Computed values

ordered Ge0.25Si0.75O2 [P-4], point defect B_Si (site 1 of 2), 1 in 6
functional: PBEsol+D3
total spin moment per cell: 1 μB
largest local spin magnetic moment μ_spin: 0.270 μB

SiS2, In substituting for Si in a sheet, 1 in 8
functional: DFT (PBE)
total spin moment per cell: 1 μB
largest local spin magnetic moment μ_spin: 0.158 μB

cubic BaCl2 [Fm-3m], K substituting for Ba, 25% K
functional: DFT (PBEsol)
remark: doubtful
total spin moment per cell: 0.223 μB
largest local spin magnetic moment μ_spin: 0.026 μB

H4PF [P6_3mc], point defect Vac_H (q = 0) (next to 1 F), 36-atom cell
functional: PBE+D3
total spin moment per cell: 1 μB
largest local spin magnetic moment μ_spin: 0.407 μB

zincblende scandium(III) nitride, point defect Pb_Sc, 1 in 16
functional: DFT (PBEsol)
total spin moment per cell: 1 μB
largest local spin magnetic moment μ_spin: 0.134 μB

perovskite potassium trifluoromagnesate, point defect Vac_F (q = 0), 40-atom cell
functional: r2SCAN meta-GGA
total spin moment per cell: 1 μB
largest local spin magnetic moment μ_spin: 0.020 μB

AlCl3 [C2/m], Zn substituting for Al, under -1.5% of biaxial strain in the (001) plane, 25% Zn
functional: r2SCAN meta-GGA
total spin moment per cell: 1 μB
largest local spin magnetic moment μ_spin: 0.116 μB

rutile-type silicon(IV) oxide, point defect Sb_Si, 1 in 8
functional: DFT (PBE)
remark: doubtful
total spin moment per cell: 0.495 μB
largest local spin magnetic moment μ_spin: 0.162 μB

GaAl3N4 [P-43m], neutral Al vacancy, 32-atom cell
functional: DFT (PBEsol)
total spin moment per cell: 3 μB
largest local spin magnetic moment μ_spin: 0.422 μB

magnesium diiodide (MgI2), point defect Cu_Mg in a sheet, 1 in 12
functional: AM05
total spin moment per cell: 1 μB
largest local spin magnetic moment μ_spin: 0.319 μB

TlAlPAs [R3m], Cd substituting for Tl (next to 1 As and 3 P), 1 in 8
functional: optB88-vdW
remark: doubtful
total spin moment per cell: 0.001 μB
largest local spin magnetic moment μ_spin: 0.000 μB

ordered CdSe0.5Te0.5 [Cm], point defect Sb_Se (site 3 of 3), 16.7% Sb
functional: DFT (PBE)
remark: doubtful
total spin moment per cell: 0.192 μB
largest local spin magnetic moment μ_spin: 0.037 μB